DFT results

* Cu$_2$Al$_3$ in P$\bar{3}$m1, No. 164: PBEsol on rescaled r2SCAN geometries bulk DOS at the Fermi level 0.234 states/(eV atom)
* palladium monosilicide in Pnma, No. 62: RPBE on rescaled r2SCAN geometries bulk DOS at the Fermi level 0.273 states/(eV atom)